## gaseous SbMe2(NCO), name: (isocyanato)dimethylantimony
binary-encounter-Bethe (BEB) theory on G0W0 levels//ωB97X-D3(BJ) results
remark: not checked against measurements
total ionization cross section at an incident electron energy of 10 eV: 0.149 Å²
total ionization cross section at an incident electron energy of 12 eV: 0.759 Å²
total ionization cross section at an incident electron energy of 15 eV: 2.18 Å²
total ionization cross section at an incident electron energy of 20 eV: 5.67 Å²
total ionization cross section at an incident electron energy of 30 eV: 10.6 Å²
total ionization cross section at an incident electron energy of 50 eV: 14.6 Å²

## gaseous IrF2(NH2), name: amidodifluoroiridium
binary-encounter-Bethe (BEB) theory on G0W0 levels//ωB97X-D3(BJ) results
remark: not checked against measurements
total ionization cross section at an incident electron energy of 10 eV: 0.226 Å²
total ionization cross section at an incident electron energy of 12 eV: 0.861 Å²
total ionization cross section at an incident electron energy of 15 eV: 1.89 Å²
total ionization cross section at an incident electron energy of 20 eV: 4.08 Å²
total ionization cross section at an incident electron energy of 30 eV: 7.42 Å²
total ionization cross section at an incident electron energy of 50 eV: 10.4 Å²

## gaseous AsI2, name: arsenic diiodide
binary-encounter-Bethe (BEB) theory on G0W0 levels//ωB97X-D3(BJ) results
remark: not checked against measurements
total ionization cross section at an incident electron energy of 10 eV: 0.390 Å²
total ionization cross section at an incident electron energy of 12 eV: 2.14 Å²
total ionization cross section at an incident electron energy of 15 eV: 5.37 Å²
total ionization cross section at an incident electron energy of 20 eV: 9.30 Å²
total ionization cross section at an incident electron energy of 30 eV: 13.6 Å²
total ionization cross section at an incident electron energy of 50 eV: 15.7 Å²

## gaseous Al(CF3)2, name: bis(trifluoromethyl)aluminium
binary-encounter-Bethe (BEB) theory on G0W0 levels//ωB97X-D3(BJ) results
remark: not checked against measurements
total ionization cross section at an incident electron energy of 10 eV: 0.0409 Å²
total ionization cross section at an incident electron energy of 12 eV: 0.230 Å²
total ionization cross section at an incident electron energy of 15 eV: 0.688 Å²
total ionization cross section at an incident electron energy of 20 eV: 2.36 Å²
total ionization cross section at an incident electron energy of 30 eV: 6.24 Å²
total ionization cross section at an incident electron energy of 50 eV: 10.4 Å²

## gaseous MoH2Cl3, name: trichlorodihydridomolybdenum
binary-encounter-Bethe (BEB) theory on Hartree-Fock orbitals with an ωB97M-V threshold results
remark: not checked against measurements
total ionization cross section at an incident electron energy of 10 eV: 0.0573 Å²

## gaseous SeMe(OtBu), name: (tert-butoxo)(methyl)selenium
binary-encounter-Bethe (BEB) theory on Hartree-Fock orbitals with an ωB97M-V threshold results
remark: not checked against measurements
total ionization cross section at an incident electron energy of 10 eV: 0.485 Å²
total ionization cross section at an incident electron energy of 12 eV: 1.07 Å²
total ionization cross section at an incident electron energy of 15 eV: 2.54 Å²
total ionization cross section at an incident electron energy of 20 eV: 6.50 Å²
total ionization cross section at an incident electron energy of 30 eV: 12.5 Å²
total ionization cross section at an incident electron energy of 50 eV: 17.6 Å²

## gaseous MoCl3I, name: trichloroiodomolybdenum
binary-encounter-Bethe (BEB) theory on G0W0 levels//ωB97X-D3(BJ) results
remark: not checked against measurements
total ionization cross section at an incident electron energy of 10 eV: 0.162 Å²
total ionization cross section at an incident electron energy of 12 eV: 0.957 Å²
total ionization cross section at an incident electron energy of 15 eV: 3.97 Å²
total ionization cross section at an incident electron energy of 20 eV: 9.16 Å²
total ionization cross section at an incident electron energy of 30 eV: 15.5 Å²
total ionization cross section at an incident electron energy of 50 eV: 19.9 Å²

## gaseous V(O)Me2, name: dimethyloxovanadium
binary-encounter-Bethe (BEB) theory on G0W0 levels//ωB97X-D3(BJ) results
remark: not checked against measurements
total ionization cross section at an incident electron energy of 10 eV: 0.0538 Å²
total ionization cross section at an incident electron energy of 12 eV: 0.495 Å²
total ionization cross section at an incident electron energy of 15 eV: 1.82 Å²
total ionization cross section at an incident electron energy of 20 eV: 4.58 Å²
total ionization cross section at an incident electron energy of 30 eV: 8.34 Å²
total ionization cross section at an incident electron energy of 50 eV: 11.4 Å²

## gaseous VCl3(OSiMe3), name: trichloro(trimethylsiloxo)vanadium
binary-encounter-Bethe (BEB) theory on Hartree-Fock orbitals with an ωB97M-V threshold results
remark: not checked against measurements; its ionization threshold is unsure
total ionization cross section at an incident electron energy of 10 eV: 0.0339 Å²
total ionization cross section at an incident electron energy of 12 eV: 0.107 Å²
total ionization cross section at an incident electron energy of 15 eV: 1.77 Å²
total ionization cross section at an incident electron energy of 20 eV: 7.39 Å²
total ionization cross section at an incident electron energy of 30 eV: 15.4 Å²
total ionization cross section at an incident electron energy of 50 eV: 22.3 Å²

## gaseous B(CH2Ph)Cl2, name: (benzyl)dichloroborane
binary-encounter-Bethe (BEB) theory on G0W0 levels//ωB97X-D3(BJ) results
remark: not checked against measurements
total ionization cross section at an incident electron energy of 10 eV: 0.274 Å²
total ionization cross section at an incident electron energy of 12 eV: 1.03 Å²
total ionization cross section at an incident electron energy of 15 eV: 3.75 Å²
total ionization cross section at an incident electron energy of 20 eV: 9.40 Å²
total ionization cross section at an incident electron energy of 30 eV: 17.5 Å²
total ionization cross section at an incident electron energy of 50 eV: 23.9 Å²

## gaseous As(tBu), name: (tert-butyl)arsenic
binary-encounter-Bethe (BEB) theory on G0W0 levels//ωB97X-D3(BJ) results
remark: not checked against measurements
total ionization cross section at an incident electron energy of 10 eV: 0.446 Å²
total ionization cross section at an incident electron energy of 12 eV: 1.32 Å²
total ionization cross section at an incident electron energy of 15 eV: 3.14 Å²
total ionization cross section at an incident electron energy of 20 eV: 6.91 Å²
total ionization cross section at an incident electron energy of 30 eV: 12.1 Å²
total ionization cross section at an incident electron energy of 50 eV: 15.7 Å²

## gaseous RhMeCl, name: chloro(methyl)rhodium
binary-encounter-Bethe (BEB) theory on G0W0 levels//ωB97X-D3(BJ) results
remark: not checked against measurements
total ionization cross section at an incident electron energy of 10 eV: 0.243 Å²
total ionization cross section at an incident electron energy of 12 eV: 1.13 Å²
total ionization cross section at an incident electron energy of 15 eV: 3.12 Å²
total ionization cross section at an incident electron energy of 20 eV: 6.28 Å²
total ionization cross section at an incident electron energy of 30 eV: 10.3 Å²
total ionization cross section at an incident electron energy of 50 eV: 13.3 Å²

## gaseous RuH3, name: ruthenium trihydride
binary-encounter-Bethe (BEB) theory on Hartree-Fock orbitals with an ωB97M-V threshold results
remark: not checked against measurements
total ionization cross section at an incident electron energy of 10 eV: 0.115 Å²

## gaseous HfCl3(SMe), name: trichloro(methanethiolato)hafnium
binary-encounter-Bethe (BEB) theory on G0W0 levels//ωB97X-D3(BJ) results
remark: not checked against measurements
total ionization cross section at an incident electron energy of 10 eV: 0.00369 Å²
total ionization cross section at an incident electron energy of 12 eV: 0.479 Å²
total ionization cross section at an incident electron energy of 15 eV: 3.25 Å²
total ionization cross section at an incident electron energy of 20 eV: 8.48 Å²
total ionization cross section at an incident electron energy of 30 eV: 15.2 Å²
total ionization cross section at an incident electron energy of 50 eV: 20.2 Å²

## gaseous AlCl(NHMe), name: chloro(methylamido)aluminium
binary-encounter-Bethe (BEB) theory on G0W0 levels//ωB97X-D3(BJ) results
remark: not checked against measurements
total ionization cross section at an incident electron energy of 10 eV: 0.284 Å²
total ionization cross section at an incident electron energy of 12 eV: 0.858 Å²
total ionization cross section at an incident electron energy of 15 eV: 2.44 Å²
total ionization cross section at an incident electron energy of 20 eV: 5.41 Å²
total ionization cross section at an incident electron energy of 30 eV: 9.23 Å²
total ionization cross section at an incident electron energy of 50 eV: 12.0 Å²

## gaseous Pt(CO)2(NMe3), name: dicarbonyl(trimethylamine)platinum
binary-encounter-Bethe (BEB) theory on G0W0 levels//ωB97X-D3(BJ) results
remark: not checked against measurements
total ionization cross section at an incident electron energy of 10 eV: 0.918 Å²
total ionization cross section at an incident electron energy of 12 eV: 2.25 Å²
total ionization cross section at an incident electron energy of 15 eV: 4.38 Å²
total ionization cross section at an incident electron energy of 20 eV: 9.51 Å²
total ionization cross section at an incident electron energy of 30 eV: 17.2 Å²
total ionization cross section at an incident electron energy of 50 eV: 23.7 Å²